Simulation summary

r2SCAN shifted to the HSE06 gap predicts that Cu2Ga2TeS3 in C2 has a n (λ = 589 nm, E at 53° to c) of 3.07, an index of refraction along b at a wavelength of 589 nm of 3.10 and a refractive index at 589 nm for light polarized at 27° to a of 3.13.